DFT results

* NiPtTe2 [No. 160]: r2SCAN+rVV10, from the Fermi surface ⟨ω_p⟩ 4.82 eV
* LaAuCd [No. 189]: r2SCAN+rVV10, from the Fermi surface ⟨ω_p⟩ 3.71 eV